First-principles data

MgAl2Te4 (I-4), (100) surface, against: water / r²SCAN+rVV10 (remark: about 0.4 eV less on a face of like energy) / ionisation potential from a semi-local functional: 6.46 eV / electron affinity (semilocal DFT): 3.88 eV
CuGeSiP3 (Cc) / r²SCAN / theoretical density: 3.86 g/cm³ / energy relative to the most stable decomposition products: 0 meV/atom / cohesive energy per atom: 3.97 eV per atom